DFT results

Crystal  Symmetry  Functional  Result
lithium aluminum molybdenum oxide (Li5Al3Mo2O10)  C2/m, #12  r2SCAN+U  formation energy -2.60 eV/atom
rubidium lithium praseodymium hydride (RbLiPr2H6)  P4/nmm, #129  PBE  volume 16.4 Å³/atom